First-principles data

* amorphous In-Zn mixed oxide with a molar In-to-Zn ratio of 1:3, O atom (bonded to 1 In and 3 Zn; 3.87 Å from the defect) at an O vacancy with one H 2.4 Å away (charge -1; as H on metal; the missing O was bonded to 1 In and 3 Zn; the metals nearest to the vacant site are In at 1.7 Å, Zn at 1.8 Å, Zn at 2.0 Å, Zn at 2.3 Å and In at 3.3 Å): LAK on r2SCAN geometries (remark: such values missed their lab check; a learned potential made the glass; it may ionize in a larger cell; metals trap two of the electrons, and in HSE06 such forms are almost never as stable as charge +1; the sign means little, as η is near 1) quadrupole coupling C_Q of ¹⁷O 1.87 MHz
* amorphous In-Zn mixed oxide with a molar In-to-Zn ratio of 1:5, O vacancy holding one H (charge 0; as H on metal; the missing O was bonded to 2 In and 1 Zn; nearest metals In at 2.3 Å, Zn at 2.5 Å, Zn at 2.6 Å, In at 2.7 Å and In at 2.8 Å): HSE06 hybrid DFT (remark: not checked against measurements; a learned potential made the glass; the structure isn't a minimum in HSE06) energy relative to the mean of the two neighbouring charge states (positive if this form is never stable) 1.75 eV
* vitreous InGaZnO4, reaction Ga-O + NH3 → Ga-NH2 + H-O of one molecule with one Ga-O bond, at one 1.84 Å bond picked as typical, with the attacked Ga bonded to 4 O, and the leaving O to 2 Ga and 1 Zn at angles of 118° and 122° to the bond, in the product: r2SCAN+rVV10 (remark: a learned potential made the glass; other bonds change too; the attacked bond doesn't fully break) Bader charge of the attacked Ga 1.89 e, Bader charge of the leaving O -1.28 e, Bader charge of the molecule's N -1.44 e, Bader charge of the transferred H 0.63 e
* ordered Hf0.5Zr0.5O2 (Pc, No. 7), Sc atom occupying a Hf lattice site next to the O vacancy, on the O site with 2 Hf + 1 Zr neighbours at a mean 2.11 Å, net spin 0 μB at charge +1 and 1 μB at charge 0: r2SCAN meta-GGA (remark: such values missed their lab check) relaxation energy (charge +1, from the geometry of charge 0) 1.06 eV, Huang Rhys factor (charge +1, from the geometry of charge 0) 30, effective phonon energy (charge +1, along the +1/0 configuration coordinate) 29 meV, relaxation energy (charge 0, from the geometry of charge +1) 0.98 eV, Huang Rhys factor (charge 0, from the geometry of charge +1) 28, effective phonon energy (charge 0, along the +1/0 configuration coordinate) 29 meV
* monoclinic HfO2 (P2_1/c, No. 14), C atom occupying an O lattice site next to a Mg atom occupying a Hf lattice site, charge 0, spin 1, on the O site with 3 Hf at a mean 2.08 Å, about C1 symmetry, nucleus: O with 4 Hf at 2.10 to 2.28 Å, 2.59 Å from the atom with the most spin: PBEsol on HSE06 geometries (remark: the ground state is unsure) isotropic ¹⁷O hyperfine coupling a -12.2 MHz, axial ¹⁷O hyperfine coupling b (A∥ = a + 2b) -3.22 MHz, quadrupole coupling eQVzz/h of ¹⁷O -0.91 MHz, net spin on the atom (in its Voronoi cell) 0.050 electrons
* transition state of the gas-phase abstraction MoH2(EtCp)2 + OH → MoH2(cyclo[C(CH2CH2)CHCHCHCH])(EtCp) + H2O, doublet path: ωB97X-D3(BJ) magnitude of the imaginary frequency 717 cm-1, total Hirshfeld charge on the first reactant's atoms 0.10 e, net spin population on the first reactant's atoms 0.36
* NiAl (Pm-3m), Ru-O pair (Ru on Ni's site and O off-centre on a vacant Ni site), CsCl type structure, 108-site supercell: r2SCAN meta-GGA (remark: not checked against measurements; may include binding to the vacancy beside O) binding energy (of the most stable configuration found, positive if they attract) 0.119 eV
* B- and P-doped silica glass with B:P:Si = 3:2:14 (simulated as Si28B6P4O75), reaction B-O + HBr → B-Br + H-O of one molecule with one B-O bond, at one 1.38 Å bond picked as typical, with the attacked B bonded to 3 O, and the leaving O to 1 B and 1 P at an angle of 142° to the bond: rev-vdW-DF2 on r2SCAN+rVV10 geometries (remark: barely checked against measurements; the glass is a bond-switching model; probably about 0.2 eV too low, to judge by coupled cluster on molecules; a higher saddle may lie on the way) transition-state energy (relative to the free gas and the empty glass) 1.57 eV, activation barrier (from the molecule's lowest state beside the bond) 1.53 eV
* amorphous In-Ga-Zn oxide (In:Ga:Zn = 2:1:1), O atom (bonded to 1 In, 1 Ga and 2 Zn at 1.95 to 2.17 Å), defect-free, quenched sample 8: HSE06 on r2SCAN geometries (remark: such values missed their lab check; a learned potential made the glass) quadrupole coupling C_Q of ¹⁷O 3.30 MHz
* Ce_Zn-doped MgZnO2 (Pmc21) at 12.5% site fraction, 2.6×10²¹ Ce/cm³, ordered alloy, periodic array of neutral dopants, at the undoped r2SCAN lattice, no spin-orbit coupling: LAK on r2SCAN geometries (remark: not checked against measurements; one dopant per cell can't show mixed charge states) number of free electrons per dopant 1
* hexagonal GeO2, Pd interstitial migration, path: the lowest for long-range travel along one line, charge +2: DFT (PBEsol) (remark: a rival form or path lies close; not checked against measurements) migration volume (positive if pressure raises the barrier) 9.0 Å³, slope of the migration barrier with tensile biaxial strain in the (001) plane -11 meV/%, slope of the migration barrier with tensile strain under uniaxial stress along [100] (minimum over orientations) -8 meV/%, slope of the migration barrier with tensile strain under uniaxial stress along [100] (maximum over orientations) 3 meV/%
* Mo_Mg-doped MgZnO2 (Pmc21) at 12.5% site fraction, 2.6×10²¹ Mo/cm³, ordered alloy, periodic array of neutral dopants, at the undoped r2SCAN lattice, site symmetry 1, no spin-orbit coupling: TASK on r2SCAN geometries (remark: not checked against measurements; the host is distorted throughout the cell; another form is close in energy, and other methods may prefer it) mean energy of the minority-spin Mo d level in the conduction band (above the valence band edge) 5.46 eV, bottom of the minority-spin Mo d level in the conduction band (above the valence band edge) 4.55 eV, top of the minority-spin Mo d level in the conduction band (above the valence band edge) 7.55 eV, filling of the minority-spin Mo d level in the conduction band 0.0 %, share on Mo of the minority-spin Mo d level in the conduction band 63 %
* Ag at the Σ9 (221)[1-10] symmetric tilt grain boundary in fcc Rh, substituting for Rh, 1.15 solute atoms per nm²: LAK + Landauer transport (remark: the same calculation in r2SCAN missed its lab check on pure metals' clean boundaries; may not be converged) specific resistance added to the clean boundary's 0.029 fΩ m², specific resistance 0.425 fΩ m², mean electron reflection probability 49.2 %, Landauer conductance per area 1.156 ×10¹⁵ S/m²
* m-ZrO2, Si atom occupying a Zr lattice site next to an O interstitial, charge +1, spin 1/2, about C1 symmetry, nucleus: O with 1 O at 1.32 Å, 1 Si at 1.85 Å and 1 Zr at 2.71 Å, part of the defect and with the most spin: r2SCAN on HSE06 geometries (remark: the sign means little, as η is near 1) quadrupole coupling eQVzz/h of ¹⁷O 11.6 MHz
* gas-phase dissociative ionization e⁻ + WCl5(NHtBu) → WCl5 + NHtBu⁺ (rearranged) + 2 e⁻: B2GP-PLYP-D3(BJ)//ωB97X-D3(BJ) (remark: not checked against measurements) thermochemical threshold energy at 0 K 7.47 eV
* amorphous In-Ga-Zn oxide (In:Ga:Zn = 4:1:1), In atom (bonded to 6 O at 2.05 to 2.53 Å), defect-free, quenched sample 5: HSE06 on r2SCAN geometries (remark: such values missed their lab check, which had only other elements; a learned potential made the glass) quadrupole coupling C_Q of ¹¹⁵In 244 MHz
* α-cristobalite SiO2(101) with a single-silanol density of 4.9 nm⁻², band of the bend of CH bonded to two C and Hf (mixed with the Si-O stretch of OH bonded to Si; the 4th highest in wavenumber of 5 such; 5 modes per cell) at the reacting site after the step O-Hf(C5H5)2Cl* + H2O → O-Hf(C5H5)2(OH)* + HCl (earlier: HfCp2Cl2 binds at O-H and loses Cl as HCl), 1.6 nm² cell: rev-vdW-DF2 (remark: such values missed their lab check in r2SCAN+rVV10; the product may have lower forms) harmonic wavenumber (intensity-weighted mean) 916 cm-1
* one Y atom on free-standing monolayer 1H-MoTe2 with O in place of one Te of the upper face: r2SCAN+rVV10 (remark: not checked against measurements; a trap on the path costs more to leave; from below, a trap on the path costs more to leave; assumes that the spin changes freely) barrier to pass through the sheet from where it lands (from above) 2.28 eV, barrier to pass through the sheet from where it lands (from below) 0.43 eV
* cubic BAs (F-43m, No. 216), P interstitial, charge +1: r2SCAN meta-GGA distance from P to B (the nearest B) 1.78 Å, stretching force constant between P and B (the nearest B) 23.0 eV/Å², distance from P to As (the 2 nearest As) 2.21 Å, stretching force constant between P and As (the 2 nearest As) 12.0 eV/Å², distance from P to B (the 2nd to 3rd nearest B) 2.61 Å, stretching force constant between P and B (the 2nd to 3rd nearest B) 1.7 eV/Å²
* zinc-blende GeSi (F-43m), Ir on Si's site, ordered model, charge +1, no free-carrier scattering, 1e20 defects/cm³: HSE06 (partly with r2SCAN force constants) + T-matrix and Boltzmann transport (remark: the same calculation in r2SCAN missed its lab check on dopants that give free carriers; from a small supercell, whose images affect the defect strongly; the real, disordered material conducts heat much less well) reduction of the lattice thermal conductivity at 300 K 69 %, added thermal resistivity at 300 K 17 m K/kW
* SiO2/Si(001), Si dangling bond (backed by three Si, a centre of the Pb family) near the interface, 0.9 Å into the Si from interface 1, total charge 0, reaction: Si-Cl + H2O → Si-OH + HCl: r2SCAN meta-GGA (remark: one path at one site in one model; not checked against measurements) forward barrier 1.54 eV
* cubic Ta (Im-3m, No. 229), Zr solute substituting for Ta at the edge dislocation with Burgers vector 1/2⟨111⟩, Burgers vector 1/2⟨111⟩, line along ⟨112⟩, glide plane (110), one defect per 8.0 Å of line: DFT (PBEsol) (remark: the same calculation in r2SCAN missed its lab check) binding energy to the dislocation (positive if they attract) 0.62 eV
* amorphous Ga-Zn oxide (Ga:Zn = 5:1), O atom (neighbours Ga at 1.91 Å (which has 4 O), Zn at 2.03 Å (4 O), Ga at 2.13 Å (5 O), Ga at 2.21 Å (5 O); 3.1 Å from the defect) at an O vacancy (charge +2; the missing O was bonded to 2 Ga and 1 Zn; nearest metals Zn at 2.2 Å, Ga at 2.4 Å, Ga at 2.9 Å, Zn at 3.3 Å and Ga at 3.3 Å), 1 eV broadening, energy scale calibrated to ZnO's measured peak: LAK with a full core hole on r2SCAN geometries (remark: not checked against measurements; a learned potential made the glass; includes a lasting rearrangement of the glass) peak cross-section of the O K-edge absorption (1st of 3 peaks) 1.52 Mb, peak cross-section of the O K-edge absorption (2nd of 3 peaks) 0.65 Mb, peak cross-section of the O K-edge absorption (3rd of 3 peaks) 0.64 Mb
* clean Cu(110) single-crystal surface, ordered monolayer of the amine C4H11N (R-NH2 → RNH2*, R = butyl), 4.46 molecules per nm², 2 per cell: optB88-vdW on rev-vdW-DF2 geometries (remark: not checked against measurements; a thicker slab binds a little more weakly) reaction energy per molecule (from the uncoated surface and the gas, negative if favourable) -1.18 eV
* GaP (F-43m) with Sn replacing 1.56% of the Ga atoms (3.9×10²⁰ cm⁻³), periodic array of neutral dopants, at the undoped r2SCAN lattice, no spin-orbit coupling: LAK on r2SCAN geometries (remark: the same calculation in HSE06 missed its lab check) calculated change in the band gap on doping (between the host-like band edges) -0.028 eV
* clean Si(001)-(2×1) surface, band of the As-H stretch of AsH2 bonded to Si (the higher in wavenumber of 2 such; one mode per cell) at the reacting site after the step AsH3(g) → AsH2* + H* (at the two atoms of one dimer (bare Si and bare Sn)), 2.4 nm² cell: rev-vdW-DF2 (remark: not checked against measurements; the product may have lower forms) infrared intensity (per cell, field normal to the surface) 2.8 km/mol
* the aqueous cleavage of the Y-O bond of Y(OH)2(H2O)-OY(OH)2(H2O) (a cluster model of Y2O3) by HCl, 3 further explicit waters, etchant at 1 mol/L, its parts already together, a path on which the metal first binds the new group: ωB97M-V/C-PCM//B3LYP-D4 (remark: this method missed its lab check; the change with temperature is unreliable; the metal has fewer neighbors than in many solids, so may react far more easily than its film; the metal may hold too few waters; ωB97M-V's barriers on metals are below measured ones; forms with a further bridge, which can be much lower, were left out) log10 of the Eyring rate per bond in s⁻¹ (80 °C, 1 mol/L of preassociated etchant) 0.3
* amorphous Ga-Zn oxide (Ga:Zn = 2:1), O atom (bonded to 2 Ga and 1 Zn; 3.17 Å from the defect) at interstitial H (charge -1; as a hydroxyl; nearest metals Ga at 2.4 Å, Zn at 2.4 Å, Zn at 2.5 Å, Ga at 3.0 Å and Ga at 3.4 Å): r2SCAN meta-GGA (remark: such values missed their lab check; a learned potential made the glass; metals trap two of the electrons; includes a lasting rearrangement of the glass) quadrupole coupling C_Q of ¹⁷O 5.11 MHz, field-gradient asymmetry η 0.30
* reaction Hf(NH2)Cp2* → HfCp2(NH)* + H* on Hf/N-terminated HfN(100): RPBE//rev-vdW-DF2 (remark: this method puts whole depositions too far uphill; an adsorbate's ring lies on the surface, and has nearly left its metal) reaction energy (each species adsorbed separately) -0.61 eV
* gas-phase ligand exchange SiH3N(CH3)2 + SiH(CH3)3 → SiH4 + Si(CH3)3(N(CH3)2): ωB97X-D3(BJ) Si-H distance (new bond in the first product) 1.48 Å, Si-H Mayer bond order (new bond in the first product) 0.96, Hirshfeld charge on the Si in the first product 0.29 e, Si-N distance (new bond in the second product) 1.74 Å, Si-N Mayer bond order (new bond in the second product) 1.07, Hirshfeld charge on the Si in the second product 0.41 e
* HCOOH adsorbed on the (211) face of iridium already covered with 1.6 cyclopentadienyl ligands per square nanometer, 1.82 nm² cell: rev-vdW-DF2 (remark: this method missed its lab check on clean surfaces) adsorption energy (negative if bound) -1.06 eV
* (100)-oriented LiF surface, ligand transfer F* + CH3COOH → CH3COO* + HF, which hands CH3COO to a top Li atom (originally bonded to 5 F), 1.18 nm² cell: r2SCAN+rVV10 (remark: not checked against measurements; the ligand ends on another atom) reaction energy (from the separated reactants to the separated products) 0.58 eV